Calculated properties

| formula | system | theory | remark | quadrupole coupling C_Q of ¹⁷O [MHz] |
|---|---|---|---|---|
| amorphous In-Ga-Zn-O (In:Ga:Zn = 2:3:1) | O atom (bonded to 1 In, 2 Ga and 1 Zn; to 1 In and 3 Ga without the defect; 2.59 Å from the defect) at an O vacancy holding one H (charge -1; as H on metal; the missing O was bonded to 1 In, 2 Ga and 1 Zn; nearest metals Zn at 1.5 Å, Ga at 1.8 Å, Ga at 2.1 Å, Zn at 2.6 Å and In at 3.6 Å) | LAK on r²SCAN geometries | such values missed their lab check; a learned potential made the glass; metals trap two of the electrons, and in HSE06 such forms are almost never as stable as charge +1; the sign means little, as η is near 1 | 4.03 |
| amorphous In-Ga-Zn-O (In:Ga:Zn = 5:1:3) | O atom (bonded to 1 Ga and 2 Zn; 3.34 Å from the defect) at an O vacancy (charge +2; the missing O was bonded to 1 In, 1 Ga and 2 Zn; nearest metals Zn at 2.0 Å, Zn at 2.3 Å, In at 2.6 Å, Ga at 2.9 Å and Ga at 3.2 Å) | HSE06 on r²SCAN geometries | such values missed their lab check; a learned potential made the glass; includes a lasting rearrangement of the glass | 3.68 |